DFT results

Q: What does anisotropic Eliashberg theory in r2SCAN give for Nb3S4 (P6_3/m) (spin-orbit: if heavy)?
A: The r2SCAN superconducting critical temperature from the anisotropic Eliashberg equations with any spin–orbit coupling (SOC) correction applied is 8.8 K.

Task: estimate the r²SCAN result for LaMg9Pd2 (I4_1/amd).
Answer: volume per atom 21.5 Å³ per atom

Task: estimate the r²SCAN result for the SrNi2Ge (11-24) surface (P6_3/mmc) (non-spin-polarized).
Answer: vacuum work function 3.28 eV

Q: What does G0W0 from r2SCAN give for ZnAl2GeAs4 (I-42m) (start: r²SCAN)?
A: The minimum direct gap from r²SCAN-based G₀W₀ is 1.95 eV and the energy of the minimum direct gap above E_g in r²SCAN-based G₀W₀ is 0.19 eV.

Q: What does Boltzmann equation in r2SCAN+rVV10 give for HfAs2S2 (P-3m1)?
A: The fraction of the phonon thermal conductivity carried by interband tunneling at 300 K (r2SCAN BTE) is 0.00 % and the mean relative phonon linewidth at 300 K (dispersion-corrected r2SCAN) is 1.5 %.

Task: estimate the r²SCAN result for BeSiP2 (P-4m2).
Answer: volume per atom 16.6 Å³ per atom

Task: estimate the HSE06 with spin-orbit coupling result for MoPt3Sb12 (R-3).
Answer: HSE06+SOC band gap 0.00 eV, E_inv (HSE06, negative for inverted bands) -0.24 eV and HSE06 topologically non-trivial gap 0.00 eV

Q: What does r²SCAN give for Cs2ZnSn (Cmcm) (temperature: 300)?
A: The largest principal value of the r2SCAN BTE lattice thermal conductivity tensor at 300 K is 0.57 W/mK, the directionally averaged lattice thermal conductivity κ_l at 300 K for a monoisotopic composition (Peierls–Boltzmann equation, r2SCAN) is 0.52 W/mK, the Γ_4ph/Γ_total of heat-carrying phonons at 300 K (r2SCAN, BTE) is 17.0 %, the phonon mean free path at which the normalized cumulative κ_L reaches 0.5 (BTE with r2SCAN, T = 300 K) is 6.0 nm, the κ_lat along the a axis at 300 K from the phonon Boltzmann equation in r2SCAN is 0.55 W/mK and the lattice contribution to the thermal conductivity along b at 300 K (Boltzmann transport, r2SCAN meta-GGA) is 0.43 W/mK.

Task: estimate the r²SCAN result for ZnIn2SnO6 (R3).
Answer: net magnetic moment μ 0.00 μ_B/atom

Task: estimate the r²SCAN result for YAg3OBr4 (P4/nmm).
Answer: D_calc 5.99 g/cm3, formation energy with respect to competing phases 19 meV per atom and cohesive energy 3.68 eV atom⁻¹

Q: What does r2SCAN+D4, for the best-conducting or the mean polarisation give for Y2NCl2 (P-3m1)?
A: The photon energy for an interband contribution of 1 to the imaginary permittivity (light polarized along the best-conducting direction or polarization-averaged) is 1.23 eV and the energy of the first plasmon for the polarisation of highest conductivity or averaged over polarisations is 2.06 eV.

Q: What does r²SCAN give for the Na4Cl (01-12) surface (R-3m)?
A: The vacuum work function is 2.58 eV.

Q: What does GGA-PBEsol give for Mg12Se2S21 (P3)?
A: The D_calc is 2.80 g/cm3 and the formation energy with respect to competing phases is 49 meV per atom.

Q: What does r²SCAN give for LiMg2B4 (R-3m) (spin-orbit: if heavy)?
A: The logarithmic moment ω_log of the Eliashberg spectral function at the r2SCAN level, after any spin-orbit correction is 51.7 meV, the clean-limit London penetration depth (r2SCAN, with any spin-orbit correction) is 43 nm, the clean-limit coherence length (r2SCAN, with any SOC correction) is 55 nm, the r2SCAN Fermi-surface spread of the superconducting gap Δ_k, including any spin-orbit correction is 226 % and the r2SCAN λ⟨ω²⟩ with spin-orbit correction where applied is 2398 meV².

Q: What does r2SCAN+rVV10 give for Be3TeSe2 (Cc)?
A: The modulus of rigidity is 51 GPa and the Young's modulus is 125 GPa.

Task: estimate the r²SCAN result for the Y2AsN (10-14) surface (R-3m).
Answer: vacuum work function 3.59 eV

Task: estimate the GGA-PBEsol result for the (11-26) surface of SrNi2As (R-3m) (no spin).
Answer: γ_surf 1.08 J m⁻²

Q: What does r2SCAN+U give for Na6Cu3Ti2GeO12 (C2/m)?
A: The frequency of the lowest Γ-point optical mode is 129 1/cm.

Task: estimate the r2SCAN+U+rVV10 result for V2O5 (C2/m) (temperature: 300).
Answer: r²SCAN+U Boltzmann transport lattice thermal conductivity κ_lat along [001] at 300 K 3.96 W/mK
As measured, V2O5 (Pmmn) has a thermal conductivity of 4.4 W/(m K) (298 K).

Q: What does r²SCAN give for the (11-2) surface of La5Sn2O12 (C2/m)?
A: The γ_surf is 0.69 J m⁻².

Task: estimate the r2SCAN+rVV10 result for Tb4FeCr3O12 (P-1) (remark: 4f moments left out).
Answer: maximum local moment m_max 3.85 Bohr magnetons, J_s 0.11 T and E(lowest non-FM order) − E(FM) -60 meV per magnetic atom

Q: What does r²SCAN give for the (110) surface of ZnTa2O6 (P42/mnm)?
A: The γ_surf is 0.94 J m⁻².

Q: What does HSE give for SrMgZnTeO6 (P-3)?
A: The calculated direct gap E_g^dir is 4.49 eV.

Q: What does r2SCAN+rVV10 give for In2SbTe (R-3m)?
A: The D_calc is 6.97 g/cm3, the formation energy with respect to competing phases is 67 meV per atom, the cohesive energy is 2.90 eV atom⁻¹ and the total DOS at the Fermi energy is 0.24 per eV per atom.